Compound; System; Theory; Remark; Result
pristine Ru(0001); "reaction RuO4 → RuO3* + O* at a full inhibitor layer of trichloro(propyl)silane (bound by Si(nPr)Cl3 → SiC3H7Cl* + 2 Cl*; 1.3 per nm²), less one molecule per cell,, 1.57 nm² supercell"; rev-vdW-DF2//r2SCAN+rVV10; "not checked against measurements; its electronic state is in doubt"; energy of the adsorbed products relative to the separated reactants -4.75 eV
the reaction MoOCl4* + BH2* → MoOCl3* + BH2Cl* on Mo(110); -; RPBE//rev-vdW-DF2; this method puts whole depositions too far uphill; reaction energy E_rxn, non-interacting separate adsorbates -0.06 eV
amorphous SiO₂ with 4.1 × 10¹⁴ Si-CH₃ groups/cm²; etch step (*O)3Si(CH3) + H2O(g) → (*O)2Si(CH3)(OH) + *OH (H2O breaking the Si-O back bond), Si site with initial Si-O bond lengths of 1.61, 1.64 and 1.66 Å and Si-C of 1.84 Å, cleavage of the 1.66 Å bond, 1.45 nm² surface cell; r2SCAN+rVV10; "not checked against measurements; may include the release of crowding strain; one patch of a glass that a learned potential made; one site of one small amorphous model"; E_rxn (product minus isolated reactants) -1.11 eV
non-crystalline Si₃N₄ with 4.3 surface NH₂ and 4.3 surface NH per square nanometer; "reaction N-H* + MoOF4 → N-MoOF3* + HF at a full inhibitor layer of acetylacetone (enol) (bound by Hacac + NH2* → C5H7O2* + NH3; 3.4 per nm²), 1.16 nm² supercell"; HSE06-D3(BJ)//r2SCAN+rVV10; "not checked against measurements; its edge-sharing tetrahedra may be unusually reactive; one patch of a glass that a learned potential made; the slab has a lower form"; "energy of the adsorbed products relative to the separated reactants 0.38 eV; E(separated products) − E(separated reactants) 0.68 eV"
CHC(C)OH(a) → CHC(C)O(a) + H(a) on the Ir(211) facet; -; rev-vdW-DF2; not checked against measurements; reaction energy E_rxn, non-interacting separate adsorbates -0.06 eV
the reaction CH2CHCH* → CH2CCH* + H* on Cu(111); -; RPBE//rev-vdW-DF2; not checked against measurements; reaction energy E_rxn, non-interacting separate adsorbates 0.42 eV
reaction MoCp2* → Mo(Cp)* + (Cp)* on Mo/N-terminated β-Mo2N(001); -; rev-vdW-DF2; this method puts whole depositions too far uphill; reaction energy E_rxn, non-interacting separate adsorbates 0.05 eV
bare C54-TiSi2(001); "reaction HfCp2Cl2 → Hf(C5H5)Cl2* + C5H5* (with further changes of bonds; HfCp2Cl2 = dichlorobis(cyclopentadienyl)hafnium), 1.57 nm² cell"; optB88-vdW//r2SCAN+rVV10; "not checked against measurements; other bonds change too; the slab has a lower form"; energy of the adsorbed products relative to the separated reactants -3.01 eV
elementary step NH₃* → NH₂* + H* at the Al/Ni-terminated (110) surface of NiAl; -; optB88-vdW//rev-vdW-DF2; not checked against measurements; reaction energy E_rxn, non-interacting separate adsorbates 0.11 eV
elementary step H₂O* + Br* → HBr* + OH* on hexagonal MoSi₂(101̄1) with Si termination; -; r2SCAN+rVV10//rev-vdW-DF2; "not checked against measurements; the surface itself rearranges"; reaction energy E_rxn, non-interacting separate adsorbates 0.49 eV
amorphous Al2O3 with 7.2 OH per nm²; reaction O-H* + Ru(EtCp)(dmpd) → O-Ru(EtCp)* + Hdmpd (Ru(EtCp)(dmpd) = (2,4-dimethylpentadienyl)(ethylcyclopentadienyl)ruthenium), 1.11 nm² cell; r2SCAN+rVV10; "not checked against measurements; one patch of a glass that a learned potential made; the slab has a lower form"; "energy of the adsorbed products relative to the separated reactants -0.35 eV; E(separated products) − E(separated reactants) 0.73 eV; desorption energy E_des of the gas-phase product 1.08 eV"
Si(100) 2×1 with both atoms of every dimer bearing one Cl; "etch step (*Ge)SiCl3 → *GeCl + SiCl2(g) (SiCl2 leaving; once the site has reacted with 2 Cl2; Ge in place of three of the site's Si neighbours), 1.18 nm² surface cell"; RPBE//r2SCAN+rVV10; "r2SCAN+rVV10 missed its lab check on desorption; includes the strain of a crowded layer"; overall reaction energy to the desorbed products -0.32 eV